We ran vdW-DF on a Ni-on-Al substitution in chalcopyrite CuAlS₂ (space group I-42d, tetragonal) (1/8 substitution) and found that its net spin moment of the cell is 2.974 μB and its largest spin moment on one atom is 1.256 μB. When Cd₃ZnSe₄ (space group Pm, monoclinic) is calculated with HSE, the computed widest gap near the Fermi level is 1.649 eV and the computed gap between filled and empty levels is 1.649 eV. When a neutral Bi vacancy (site 3 of 3) in Sr₄Sn₂Bi₅ (space group P-1, triclinic) (supercell size: 33 atoms) is calculated with r²SCAN, the mean outward shift of the defect site's first shell of neighbours is -0.041 Å and the largest shift of a host atom is 0.587 Å. We ran r2SCAN+SOC on the (110) surface of La₃Ag₂Zn (space group P4/mmm, tetragonal) (10.6 Å thick film) and found that its surface energy is 0.84 J/m². We ran MACE-MPA-0 (machine-learned potential) on HfLi₄Hg (space group C2/m, monoclinic) and found that its shear modulus (Hill average) is 11.35 GPa, its Young's modulus (Hill average) is 29.86 GPa, its highest zone-centre vibration of the computed cell is 352.1 cm⁻¹, its Poisson's ratio (Hill average) is 0.316, its longitudinal speed of sound in a polycrystal is 2.661 km/s and its transverse speed of sound in a polycrystal is 1.381 km/s. We ran r2SCAN+rVV10 on MnFe₂MgN (space group P4/mmm, tetragonal) and found that its net magnetic moment is 1.64 μB per atom. When the (0001) surface of Sr₃IrN₃ (space group P6₃/m, hexagonal) (5.2 Å thick film) is calculated with PET-MAD-S 1.6 (machine-learned potential), the surface energy is 0.70 J/m². We ran BLYP on Pb₇S₆Te (space group R-3m, rhombohedral) and found that its formation energy is -0.57 eV per atom. We ran GGA-PBEsol on ZrMnPt₂ (space group I4/mmm, tetragonal) and found that its volume is 15.7 Å³ per atom. When the (001) surface of Fe₃Pt₂Pd (space group P2/m, monoclinic) (19.6 Å thick film) is calculated with PBEsol+DMFT, the largest lasting moment of a d shell in the paramagnet is 2.850 μB and the largest instantaneous moment of a d shell is 2.981 μB. When the (010) surface of Pd5Sn2 (space group Ibam) (12.5 Å film) is calculated with HSE, the computed band gap is 0.00 eV. We ran MACE-MPA-0 (machine-learned potential) on Cu substituting for Cd in CdZn4O5 (space group I-4m2) (1 in 5) and found that its substitution energy is 1.20 eV. We ran r²SCAN on neutral antisite Cu on the Te sublattice in Cu₂ZnSiSe₃Te (space group Cm, monoclinic) (supercell size: 32 atoms) (remark: doubtful) and found that its net spin moment of the cell is 0.333 μB and its largest spin moment on one atom is 0.042 μB. We ran HISS on a neutral Nb vacancy (site 3 of 4) in Nb7Mo (space group P4/mmm) (32-atom cell) and found that its density of states within about 0.4 eV of the Fermi level is 0.987 states/eV per atom. When the neutral C self-interstitial in SnSi₆C₇ (space group R3, rhombohedral) (28-atom supercell, elemental reference states) is calculated with DFT-LDA (remark: doubtful: it includes the strain energy of another functional's geometry), the formation energy is 5.46 eV. We ran HSE on a Sn-on-P substitution (next to 4 In) in In₃Ga₄P₄As₃ (space group R3m, rhombohedral) (1/12 substitution) (remark: doubtful) and found that its net spin moment of the cell is 0.000 μB and its largest spin moment on one atom is 0.000 μB.